Calculated properties

Within r2SCAN, the CsCl-type RuAl Σ3 (112)[1-10] symmetric tilt boundary with Sn replacing Ru (GB solute coverage = 2.29 atoms nm⁻²) is found to have a nearest-neighbour Sn–Ru spacing (minimum) of 2.62 Å, a nearest-neighbour Sn–Al spacing (minimum) of 2.72 Å, a Bader charge q_B of the Sn impurity of -0.30 e and a normal expansion relative to the clean grain boundary of 0.09 Å.